Simulation summary

r²SCAN shifted to the HSE06 gap + spin-orbit coupling gives C4H4O6Pb (P212121) a refractive index at long wavelengths of 1.82, an electronic permittivity of 3.30, a refractive index at 589 nm of 1.85, a birefringence at long wavelengths of 0.085, a birefringence at 589 nm of 0.090 and a Abbe number of 36.